Computed values

Within DFT-PBE, CsNaCl2 (R-3m) (+1.5% biaxial strain in the (0001) plane) is found to have a lattice constant a of 4.510 Å, a c lattice constant of 22.46 Å, a calculated density of 2.855 g cm⁻³, an avg. NN distance rNN of 3.111 Å, a shortest Cl nearest-neighbour distance of 3.001 Å and a maximum first-shell bond length around chlorine of 3.001 Å.